formula	space group	method	enthalpy of formation [eV atom⁻¹]	experiment
Mg2HgZn2Se5	I-4m2	r2SCAN+rVV10	-0.94	-
cobalt monohydride	No. 194	r²SCAN	0.12	-
Ca6Y2O9	P-31m	r²SCAN	-3.35	-
Ba4Al2O7	No. 166	PBE	-2.62	-
BaMgGe	No. 62	HSE06	-0.56	-
Re3OsN	No. 186	r²SCAN	-0.09	-
Cs2AgI2Cl4	I4/mmm	r2SCAN+rVV10	-1.24	-
Ca2Rh2In	No. 127	r²SCAN	-0.55	-
Fe2Al3S7	No. 1	r2SCAN+rVV10	-0.94	-
Cs3Li3TeSe2	Pmmn	HSEsol	-1.28	-
HoPtSi	No. 62	PBE	-1.20	-
N3S4Br	No. 63	r2SCAN+D4	0.39	-
OsGa2	No. 70	r²SCAN	-0.20	-
Ag2AuCl4	No. 2	r2SCAN+rVV10	-0.51	-
BaMgTe2	I-42d	HSEsol	-1.42	-
low-temperature tetragonal Pr2NiO4	-	r2SCAN+U	-2.94	-
Pa8Ni6In	No. 148	r²SCAN	-0.26	-
GaMo4Se8	No. 216	r²SCAN	-0.70	-
Co3AuN	No. 221	PBE	0.04	-
dichlorine tetroxide	No. 19	r2SCAN+D4	0.15	-
ordered As2Te0.5Se2.5	No. 2	r2SCAN+rVV10	-0.12	-
NaAg2F6	P1	r²SCAN	-1.62	-
CuMg2Mn3O8	No. 8	r²SCAN	-2.17	-
BaAuF5	No. 67	r²SCAN	-2.46	-
AcNbO4	P2/c	r²SCAN	-3.40	-
bracewellite (chromium oxyhydroxide)	-	r2SCAN+rVV10	-1.98	Cr2O3(H2O) (phase not stated): formation enthalpy = -360 kcal/mol (298 K)
CoSbO4	No. 109	HSE06	-1.33	-
Cs2CrVCl6	No. 12	r2SCAN+U	-1.87	-
Sr2Ni3Sb2O12	No. 12	r²SCAN	-1.75	-
CoCrTe	No. 216	r²SCAN	0.04	-
NaMnBO3	No. 15	r2SCAN+U	-2.31	-
manganese(II) oxide	No. 129	r²SCAN	-1.65	MnO (manganosite, Fm-3m): formation enthalpy = -385.22 kJ/mol (298 K, calorimetry)